TiV2C2 (space group Immm, #71) was studied in r2SCAN, at 300 K with vibrations, where its phonon-corrected volume V at 300 K from the r2SCAN meta-GGA equals 11.15 Å³/atom.

Within r2SCAN, the (10-11) surface plane of Zr3TlC2 (space group P63/mmc, #194) is found to have an E_surf of 1.97 J m⁻².

Within r2SCAN, the (21-31) surface of MgAg12Zn6 (space group R-3) is found to have an E_surf of 1.01 J m⁻².

Within PBEsol, the (10-10) surface plane of ZrN (zirconium(III) nitride) (space group P63/mmc, #194) is found to have an E_vac − E_F of 3.14 eV. Experimentally, ZrN (Fm-3m) has a work function of 3.9 eV.